Calculated properties

compound, case, method, remark, thermochemical threshold energy at 0 K [eV]
SiH2F⁻ + H dissociation channel of electron attachment to an isolated SiH3F molecule, -, r2SCAN-D4//ωB97X-D3(BJ), not checked against measurements, 2.48
LuBr + Br⁺ + 2e⁻ channel in the electron ionization of gas-phase LuBr2, -, r2SCAN-D4//ωB97X-D3(BJ), not checked against measurements, 16.07
gas-phase negative ion formation via e⁻ + ReOCl → ReCl + O⁻, -, ωB97M-V//ωB97X-D3(BJ), not checked against measurements; a ground state's spin is unsure, 4.93
gas-phase negative ion formation via e⁻ + RuBr2(CO) → RuBr(CO) + Br⁻, -, PBE0-D3(BJ)//ωB97X-D3(BJ), not checked against measurements; a ground state's spin is unsure, -0.29
gas-phase dissociative electron attachment e⁻ + AsHMe2 → AsMe2 + H⁻, -, CCSD(T)//ωB97X-D3(BJ), not checked against measurements, 2.34
gas-phase dissociative electron attachment e⁻ + ZrMeF2 → ZrF2 + CH3⁻, -, B2GP-PLYP-D3(BJ)//ωB97X-D3(BJ), not checked against measurements; a ground state's spin is unsure, 3.24
gas-phase dissociative ionization e⁻ + GeCl3(OMe) → GeCl2(OMe) + Cl⁺ + 2 e⁻, -, PBE0-D3(BJ)//ωB97X-D3(BJ), not checked against measurements, 16.78
the gas-phase dissociative ionization e⁻ + IrBr3 → IrBr2 + Br⁺ + 2 e⁻, -, B2GP-PLYP-D3(BJ)//ωB97X-D3(BJ), not checked against measurements, 13.85
the gas-phase dissociative ionization e⁻ + NiHCl → NiCl⁺ + H + 2 e⁻, -, B2GP-PLYP-D3(BJ)//ωB97X-D3(BJ), not checked against measurements, 11.59
gas-phase dissociative electron attachment e⁻ + CuH(dmap) → CuH + dmap⁻, dmap: 1-dimethylamino-2-propoxo, r2SCAN-D4//ωB97X-D3(BJ), not checked against measurements, 1.21
gas-phase dissociative ionization e⁻ + BCl3(SMe2) → BCl2(SMe2)⁺ + Cl + 2 e⁻, -, ωB97M-V//ωB97X-D3(BJ), not checked against measurements, 10.29
gas-phase ion-pair formation e⁻ + BHMeCl → BHCl⁺ + CH3⁻ + e⁻, -, CCSD(T)//ωB97X-D3(BJ), not checked against measurements, 11.95
the gas-phase dissociative ionization e⁻ + MoO(OEt) → Mo(OEt)⁺ + O + 2 e⁻, -, ωB97M-V//ωB97X-D3(BJ), not checked against measurements, 13.63
gas-phase dissociative electron attachment e⁻ + InMe2(OH) → InMe2⁻ + OH, -, CCSD(T)//ωB97X-D3(BJ), not checked against measurements, 2.73
the gas-phase dissociative ionization e⁻ + MeOH → CH2OH⁺ + H + 2 e⁻, parent molecule: methanol, PBE0-D3(BJ)//ωB97X-D3(BJ), -, 11.56
"electron-induced breakup of a free MoH2Cl molecule into structurally rearranged MoH2⁺, a neutral chlorine atom and 2 outgoing electrons", -, CCSD(T)//ωB97X-D3(BJ), not checked against measurements, 10.93